Simulation summary

Crystal & System & Method & Remark & Result \\
\hline
CH3CH(CH2)NCHCNC* -> CH3C(CH2)NCHCNC* + H* on δ-Ni2Si(100) with Ni termination, in the b < a < c setting & - & RPBE//rev-vdW-DF2 & not checked against measurements & surface reaction energy ΔE, each adsorbate in its own cell 0.07 eV \\
the second intermediate in the aqueous cleavage of the Si-N bond of SiF-NH at a corner of the cage Si4(NH)6, whose other corners bear H (a cluster model of silicon nitride) by water (helped by H3PO4) & 3 further explicit waters, etchant at 1 mol/L, associative path; at this point: adduct & B3LYP-D4/C-PCM & - & internuclear distance of the scissile Si–N bond to the leaving group 1.742 angstrom; silicon–oxygen distance in the new bond 1.674 angstrom; angle subtended at the central atom by the added group and the leaving group 123 ° \\
a-In-Zn-O (In:Zn = 2:1) containing an F_i defect & fluoride site at q = -1, F–In bond lengths 2.08 and 2.12 Å, Fermi level at the CBM, referenced to ½F2 & HSE06 & a learned potential made the glass; not checked against measurements; one site in one model & energy of formation for charge state -1 -3.16 eV \\
the reaction NH2* → NH* + H* on N/Ti-terminated TiN(100) & - & r2SCAN+rVV10//rev-vdW-DF2 & not checked against measurements & surface reaction energy ΔE, each adsorbate in its own cell 1.07 eV \\